DFT (PBEsol) predicts that grain-boundary diffusion of B along the Σ11 (113)[1-10] symmetric tilt boundary of fcc Rh (remark: the same calculation in r2SCAN missed its lab check) has a solute segregation energy from the preferred site in bulk rhodium (negative for binding) of -0.98 eV.
DFT (r2SCAN) predicts that N atom migration along the coincidence-matched Rh(111)/TiN(111) heterointerface with Ti-terminated TiN (16:13 coincidence cell, rotation angle 13.9°, TiN strained by -0.4% and -0.4%) (remark: this method missed its lab check; an idealized interface) has a solute segregation energy from the preferred site in bulk rhodium (negative for binding) of -2.04 eV.